DFT results

* MgZn3O4 (space group P3m1, no. 156): DFT (LDA) (remark: doubtful: it includes the strain energy of another functional's geometry) ΔE_f -2.01 eV/atom